{"compound": "α-cristobalite SiO2(101) with 4.9 single silanols per nm²", "system": "band of the O-H stretch of OH bonded to Ru (one mode per cell) at the reacting site after the step O-Ru(C5H5)(CO)2* + H2O → O-Ru(OH)(CO)2* + CpH (earlier: RuCpEt(CO)2 binds at O-H and loses Et as C2H6), 1.6 nm² cell", "method": "r²SCAN+rVV10", "remark": "not checked against measurements; the product may have lower forms", "IR intensity per cell from the dynamic dipole normal to the surface [km/mol]": 25}